## LuSc2ZnN (space group P4/mmm, No. 123)
r²SCAN results
lowest optical phonon frequency at Γ (imaginary shown as negative): 110.2 cm^-1

## Mg2LaRh (space group Cmcm, No. 63)
PET-MAD-S 1.6 (machine-learned potential) results
lowest optical phonon frequency at Γ (imaginary shown as negative): 62.29 cm^-1